Calculated properties

Task: estimate the rev-vdW-DF2 result for the dissociation of adsorbed CoH(PF₃) into adsorbed Co(PF₃) and H on the Al/Co-terminated CoAl(110) surface (remark: this method puts whole depositions too far uphill; a ligand is bound by another atom than usual; the program warned about an electronic state).
Answer: ΔrE for separately adsorbed species -0.15 eV

Task: estimate the HSE06 on r2SCAN geometries result for an O atom (bonded to 3 In; 3.06 Å from the defect) at an O vacancy holding one H (charge -1; as H on metal; the missing O was bonded to 3 In and 1 Zn; nearest metals Zn at 1.6 Å, In at 2.1 Å, In at 2.2 Å, In at 3.6 Å and In at 3.7 Å) in amorphous oxide with a metal composition of In:Ga:Zn = 4:1:1 (remark: such values missed their lab check; a learned potential made the glass; it may ionize in a larger cell; metals trap two of the electrons, and in HSE06 such forms are almost never as stable as charge +1; includes a lasting rearrangement of the glass).
Answer: ¹⁷O C_Q 5.35 MHz

Task: estimate the r2SCAN result for an Y_Ga center in β-Ga₂O₃ (charge state 0, at the Ga site coordinated by 6 O at 1.94–2.07 Å) (remark: such values missed their lab check).
Answer: defect-induced change in the 1s binding energy of one oxygen atom 2.1 Å from the center of the defect (initial-state model, relative to the perfect crystal) -0.40 eV, initial-state O 1s core-level binding-energy shift relative to the perfect crystal, averaged over 2 atoms 2.2 Å from the defect center -0.34 eV, initial-state O 1s ΔBE referenced to the defect-free host (1 atom, distance to defect center 2.3 Å, algebraic minimum over 2 nonequivalent sites at that distance) -0.30 eV, mean O 1s BE shift vs. defect-free bulk in the initial-state approximation (2 atoms 2.3 Å from the defect centre, higher-valued of 2 groups at this distance) -0.24 eV and defect-induced change in the 1s binding energy of one oxygen atom 3.1 Å from the center of the defect (initial-state model, relative to the perfect crystal) 0.32 eV

Task: estimate the HSE06-D3//r2SCAN+rVV10 result for SiMe3(NMe2) adsorbed on hydroxylated monoclinic ZrO2(-111), with 4.5 bridging OH per nm² (molecularly adsorbed at 0.75 per nm²) (remark: not checked against measurements; a bond of the surface opens).
Answer: ΔE_ads (negative means binding) -1.16 eV

Q: What does r2SCAN+rVV10 give for the 180° polarization domain wall on the (010) plane of orthorhombic HfO₂ (space group No. 29, Pca2_1) (Pbca-type wall configuration (polar layers in register, tetragonal pattern reversed) at a biaxial strain of -1% across the polar axis)?
A: The average bond length of Hf in the domain interior is 2.134 Å, the d_mean(Hf) at the domain wall is 2.132 Å and the d_mean(Hf) at the domain-wall-motion transition state is 2.170 Å.

Q: What does HSE06 on r2SCAN geometries give for an O atom (bonded to 1 Ga and 3 Zn; 3.14 Å from the defect) at an O vacancy holding one H (charge +1; as H on metal; the missing O was bonded to 1 In, 1 Ga and 1 Zn; nearest metals Zn at 1.9 Å, In at 2.1 Å, Ga at 2.7 Å, Zn at 3.4 Å and Zn at 3.4 Å) in InGaZnO₄ (amorphous, low density, 5.53 g/cm³) (remark: such values missed their lab check; a learned potential made the glass; includes a lasting rearrangement of the glass)?
A: The ¹⁷O C_Q is -3.00 MHz.

Task: estimate the optB88-vdW//rev-vdW-DF2 result for RuO₄* on H-precovered Ru(0001), 11.8 H nm⁻² (cell cross-section 1.02 nm^2) (remark: the same calculation in rev-vdW-DF2 missed its lab check on clean surfaces; it may split as it lands).
Answer: binding energy to the surface (negative if bound) -3.49 eV

Q: What does HSE06 on r2SCAN+rVV10 geometries give for the AbA/CaC/AcA/CaC polytype of 4-layer WS₂ (stacking written from the bottom layer up, anion sites capitalized) (remark: not checked against measurements)?
A: The computed energy band gap is 1.74 eV.

Q: What does ωB97M-V//ωB97X-D3(BJ) give for the gas-phase dissociative ionization e⁻ + InCl3(NCMe) → InCl2(NCMe)⁺ + Cl + 2 e⁻ (NCMe: acetonitrile) (remark: not checked against measurements)?
A: The thermochemical onset at 0 K is 10.63 eV.

Q: What does scalar-relativistic r2SCAN give for an isolated pair of neutral V and Pt atoms (lowest electronic state found)?
A: The HOMO level at 0.7 Å separation is -4.20 eV, the HOMO level at 0.8 Å separation is -3.77 eV, the HOMO level at 0.9 Å separation is -3.83 eV, the HOMO level at 1 Å separation is -4.12 eV, the HOMO level at 1.1 Å separation is -4.08 eV and the HOMO level at 1.2 Å separation is -3.47 eV.

Task: estimate the r2SCAN result for O trapped at a vacancy of Al in CuAl2 (space group I4/mcm) (O next to 3 Al, including the vacancy's formation, O taken from H2O with release of H2, removed Al referred to the pure element) (remark: not checked against measurements).
Answer: E_sol (no ZPE) -0.48 eV and zero-point-corrected energy of solution ΔE_sol -0.70 eV

Task: estimate the harmonic transition-state theory on RPBE//rev-vdW-DF2 result for the reaction SiCl* → Cl* + Si* on Si-terminated HfSi(210) (axes b < c < a).
Answer: decadic logarithm of the forward rate coefficient in s⁻¹ at 200 °C 10.9, decadic logarithm of the forward rate coefficient in s⁻¹ at 300 °C 11.3, decadic logarithm of the forward rate coefficient in s⁻¹ at 400 °C 11.5 and log10 kb (s⁻¹ per site, unit coverages) at 300 °C 5.9

Q: What does HSE06 ΔSCF on r2SCAN+rVV10 geometries give for a Zn atom (in Cl3HfOZn; bonded to O, and to O of the surface) of the adsorbed product of the step Zn-O-H* + HfCl4 → Zn-O-HfCl3* + HCl (earlier: ZnMe2 binds at O-H and loses Me as CH4, then H2O replaces the grafted group's Me with OH, releasing CH4) on α-cristobalite SiO₂(101) surface with 4.9 single silanol groups per nm² (surface coverage 0.61 nm⁻²) (remark: its lab check passed, but had no case like this; its calibration, in a metal, may not carry over; the product may have lower forms)?
A: The Zn 2p3/2 core-electron binding energy (CEBE) from the adsorbate-free substrate's vacuum level on a scale anchored to one measured line is 1028.35 eV.

Task: estimate the PBEsol result for the Σ5 (001) twist grain boundary in diamond-cubic Si (remark: not checked against measurements).
Answer: GB energy 0.676 J m⁻²

Q: What does transition-state theory on HSE06-D3(BJ)//r2SCAN+rVV10 give for the reaction [C5H7O2]* + Ru(dmbd)(CO)3 → [C5H7O2]Ru(dmbd)(CO)2* + CO (Ru(dmbd)(CO)3 = tricarbonyl(2,3-dimethylbutadiene)ruthenium) at a full inhibitor layer of acetylacetone (enol) (bound by Hacac + NH2* → C5H7O2* + NH3; 3.4 per nm²), less one molecule per cell, on non-crystalline Si₃N₄ with 4.3 surface NH₂ and 4.3 surface NH per square nanometer (lateral cell area 1.16 nm², under 10 Pa of gas) (remark: not checked against measurements; an unconfirmed saddle; its edge-sharing tetrahedra may be unusually reactive; one patch of a glass that a learned potential made; the slab has a lower form; with estimated vibrations)?
A: The log₁₀ of the net reaction rate per surface site (s⁻¹) at 150 °C, side reactions ignored is -15.4, the log₁₀ of the net reaction rate per surface site (s⁻¹) at 250 °C, side reactions ignored is -12.5 and the log₁₀ of the net reaction rate per surface site (s⁻¹) at 350 °C, side reactions ignored is -10.5.

Task: estimate the r2SCAN result for Hf_Al-V_Al in wurtzite AlN (lowest-energy configuration for each charge state) (remark: not checked against measurements).
Answer: defect relaxation volume for q = 0 9.5 Å3, rate of change of formation energy with (001) in-plane biaxial tensile strain at charge 0 -335 meV/%, strain sensitivity of the defect formation energy under [100] uniaxial tensile stress, signed minimum over orientations (q = 0) -125 meV/% and highest slope of formation energy vs. tensile strain among defect orientations, uniaxial stress along [100], charge 0 -117 meV/%

Task: estimate the rev-vdW-DF2 result for SiCl₂(CH₃)₂* on Ir(111) (remark: this method missed its lab check on binding energies).
Answer: G_ads (harmonic), 10 Pa, 200 °C 0.64 eV, G_ads (harmonic), 10 Pa, 300 °C 0.88 eV and G_ads (harmonic), 10 Pa, 400 °C 1.12 eV

Q: What does rev-vdW-DF2 give for SiH2OC(CH3)(CHC(CH3)(O)) adsorbed on Si-terminated MnP-type RhSi(011) (axes b < a < c)?
A: The shortest interfacial O–Si bond, adsorbate O to surface Si is 1.70 Å, the shortest interfacial C–Si bond, adsorbate C to surface Si is 1.96 Å, the shortest interfacial Si–Rh bond, adsorbate Si to surface Rh is 2.35 Å, the shortest interfacial H–Rh bond, adsorbate H to surface Rh is 1.78 Å, the r_max(C–C), adsorbate-internal bonds is 1.52 Å and the maximum C-O bond length within the adsorbate is 1.44 Å.

Q: What does ωB97M-V/SMD//B3LYP-D4 give for the aqueous cleavage of the Si-Sn bond of SiF3-SnH3 (a cluster model of SiGeSn) by water (3 further explicit waters, in pure water, associative path) (remark: this method missed its lab check; in ωB97M-V/SMD it lies below a neighboring minimum, so is no barrier from that side)?
A: The ΔG‡(TS2, H transfer) measured from the separated reactants at 25 °C is 16.2 kJ/mol.

Task: estimate the PBE0-D3(BJ)//ωB97X-D3(BJ) result for the gas-phase dissociative electron attachment e⁻ + Rh(acac)(C4H6) → Rh(acac)⁻ + 1,3-C4H6 (acac: acetylacetonato, ligand: butadiene) (remark: not checked against measurements; a ground state's spin is unsure).
Answer: thermochemical onset at 0 K 2.48 eV

Task: estimate the r2SCAN+rVV10 result for a wurtzite Al₀.₆₇Sc₀.₃₃N(0001) thin-film capacitor with its top and bottom Ir(110) electrodes shorted together (8 cation layers thick, ordered alloy with minority cations in zigzag chains, fcc Ir strained to match the film, abrupt interfaces, single domain) (remark: not checked against measurements).
Answer: out-of-plane electric field Ez inside the film (negative if antiparallel to P) -3.8 MV/cm

Q: What does rev-vdW-DF2 give for an adatom of Au on free-standing monolayer PdS2 (pentagonal) (remark: not checked against measurements)?
A: The E_f(q = 0), μ_Au = μ(fcc Au) is 2.13 eV.

Q: What does r2SCAN + Boltzmann transport with a constant mean free path give for Nb₃Si₂ (space group No. 127) (structure optimized with r2SCAN) (remark: not checked against measurements)?
A: The relative resistivity change in a transverse magnetic field (orbital effect, averaged over three axes, B times mean free path of 100 T nm) is 2.1 %, the relative resistivity change in a transverse magnetic field (orbital effect, averaged over three axes, B times mean free path of 1000 T nm) is 38 %, the orbital Δρ/ρ (B ∥ I, three-axis average, Bℓ = 100 T nm) is 0.91 % and the orbital Δρ/ρ (B ∥ I, three-axis average, Bℓ = 1000 T nm) is 13 %.

Q: What does HSE06 on r2SCAN geometries give for an O atom (bonded to 1 In, 2 Ga and 1 Zn; 3.68 Å from the defect) at interstitial H (charge +1; as a hydroxyl; nearest metals Ga at 2.3 Å, Zn at 2.7 Å, In at 2.7 Å, Ga at 2.9 Å and In at 2.9 Å) in amorphous oxide with a metal composition of In:Ga:Zn = 1:3:2 (remark: such values missed their lab check; a learned potential made the glass)?
A: The ¹⁷O C_Q is -3.35 MHz.